First-principles data

Task: estimate the DFT-PBEsol result for MgK₂SiTeSe₃ in Cm, monoclinic.
Answer: effective mass of electrons 0.48 m_0

Task: estimate the SevenNet-l3i5 (machine-learned potential) result for Sr₃NiN₂O in P4/mmm, tetragonal (remark: not the ground state; without LO-TO splitting).
Answer: highest Γ-point phonon frequency 652 1/cm

Q: What does DFT (LDA) give for Fe2Si in P-3m1 (+0.5% biaxial strain in the (0001) plane)?
A: The E_strain is 0.875 meV per atom and the average in-plane normal stress (+ tensile, − compressive) is 2.829 GPa.

Q: What does MGGAC give for MgYCu2 in P63/mmc (at 10 GPa)?
A: The DOS near EF (about ±0.2 eV) is 0.686 states/eV per atom.